With PBEsol on rescaled r2SCAN geometries, we obtain for Ar bound to the Si vacancy in Si2 Ti1 [#70] (Ar coordination: 5 Ti + 9 Si) (remark: not checked against measurements; the small cell strains the interstitial, raising its energy) a binding energy of interstitial argon to the vacancy excluding ZPE (positive for attraction) of 5.15 eV and an energy released when the vacancy captures an interstitial Ar atom (positive if exothermic, with r²SCAN zero-point correction) of 5.15 eV. Calculations on a Hf atom (bonded to 4 Cl, and to 2 O of the surface) of intact adsorbed HfCl4 on bare wurtzite ZnO(10-10) (coverage 0.75 per nm²) with r2SCAN ΔSCF on r2SCAN+rVV10 geometries (remark: not checked against measurements; less sure, as electrons probably drifted into a level that the hole pulls down; less sure for a transition metal in a compound) yield a Hf 4f7/2 XPS peak shift in binding energy, referenced to Hf with 4 bonded Cl neighbours in HfCl4 vapour of -1.57 eV and a Hf 4f7/2 final-state shift (screening part only) vs. Hf bonded to 4 Cl in HfCl4(g) of -1.45 eV.